DFT results

According to r2SCAN meta-GGA, rhombohedral HfTa2MoC4 [#160] (+1.5% [1-100] uniaxial strain) has a mean ε_trans of -0.352 %.
At the r2SCAN meta-GGA level, siderite (FeCO3) [#167] (+3% [1-100] uniaxial strain) shows a mean ε_trans of -0.762 %.
At the PBE+D3(BJ) level, In3GaTeSe3 [P3m1] (-1% uniaxial strain along [0001]) shows a mean ε_trans of 0.147 %.
At the DFT (PBE) level, tetragonal MgSnZn2O4 [#111] (+1.6% [001] uniaxial strain) shows a mean ε_trans of -0.621 %.
At the DFT (PBE) level, body-centered tetragonal ZnO (+2% [001] uniaxial strain) shows a mean ε_trans of -0.896 %.
According to DFT-LDA, WC-type MoP (-2.4% [0001] uniaxial strain) has a mean ε_trans of 0.830 %.
At the DFT (PBE) level, TiRuO4 [P-421m] (-0.5% uniaxial strain along [001]) shows a mean ε_trans of 0.182 %.
According to DFT (PBEsol), tetragonal Ba2ZrTiO6 [#123] (-1% [001] uniaxial strain) has a mean ε_trans of 0.230 %.
According to DFT (PBEsol), trigonal In2AlN3 [#164] (+2.4% [11-20] uniaxial strain) has a mean ε_trans of -0.596 %.
According to DFT (PBE), trigonal Ru3IrCo3 [#156] (-3% [0001] uniaxial strain) has a mean ε_trans of 0.776 %.
At the r2SCAN meta-GGA level, tetragonal AgCuIn4 [#97] (+2% [001] uniaxial strain) shows a mean ε_trans of -0.765 %.
At the DFT (PBE) level, orthorhombic SrHfRu2Ge2 [#31] (+2% [010] uniaxial strain) shows a mean ε_trans of -0.329 %.
According to DFT (PBEsol), rhombohedral Bi2FeAlO6 [#146] (+2.25% [0001] uniaxial strain) (remark: not the ground state) has a mean ε_trans of -0.318 %.
According to DFT (PBE), Al2NP [R3m] (-2.25% uniaxial strain along [0001]) has a mean ε_trans of 0.542 %.
According to DFT-LDA, rhombohedral Sc3GaO6 [#146] (+1.2% [1-100] uniaxial strain) has a mean ε_trans of -0.418 %.
According to DFT (PBE), Cu2InAlO4 [P-3m1] (+1.2% uniaxial strain along [1-100]) has a mean ε_trans of -0.306 %.
At the DFT (PBE) level, trigonal In2GaN2As [#156] (-1% [0001] uniaxial strain) shows a mean ε_trans of 0.286 %.
At the DFT-LDA level, tetragonal Nd2CuO4 [#139] (+0.75% [001] uniaxial strain) shows a mean ε_trans of -0.119 %.
At the r2SCAN meta-GGA level, trigonal La2YAl3O9 [#164] (-0.8% [11-20] uniaxial strain) shows a mean ε_trans of 0.173 %.
At the DFT (PBE) level, rhombohedral Hf3Ti2N5 [#166] (+2% [0001] uniaxial strain) shows a mean ε_trans of -0.553 %.
At the DFT (PBEsol) level, BaCuF4 [Cmc21] (+2% uniaxial strain along [100]) (remark: doubtful) shows a mean ε_trans of -0.808 %.
According to DFT (PBE), tetragonal Tl2In2IClBr2 [#99] (-3.6% [110] uniaxial strain) has a mean ε_trans of 0.898 %.
According to DFT (PBE), β-Si3N4 [#176] (+1.6% [0001] uniaxial strain) has a mean ε_trans of -0.288 %.
At the DFT (PBEsol) level, w-BN [P63mc] (+3% uniaxial strain along [11-20]) shows a mean ε_trans of -0.292 %.
According to DFT (PBEsol), rhombohedral Zr4WC5 [#166] (-3% [0001] uniaxial strain) has a mean ε_trans of 0.788 %.
According to DFT (PBE), tetragonal HfZrSi2O8 [#119] (+3% [001] uniaxial strain) has a mean ε_trans of -0.935 %.
According to DFT (PBEsol), rhombohedral KLiBi2O6 [#155] (-2% [1-100] uniaxial strain) has a mean ε_trans of 0.564 %.
At the DFT (PBE) level, hexagonal MnNiAl [#194] (+2% [1-100] uniaxial strain) shows a mean ε_trans of -0.520 %.
At the DFT-LDA level, tetragonal MnFeNi6 [#123] (+1% [001] uniaxial strain) shows a mean ε_trans of -0.351 %.
At the DFT (PBE) level, NbSi4C5 [I-4m2] (+0.5% uniaxial strain along [001]) shows a mean ε_trans of -0.150 %.
According to DFT-LDA, tetragonal Pb2TiMnO6 [#123] (-1.6% [110] uniaxial strain) has a mean ε_trans of 0.458 %.
According to r²SCAN+rVV10, trigonal Ge2InSbTe5 [#156] (-0.8% [1-100] uniaxial strain) has a mean ε_trans of 0.298 %.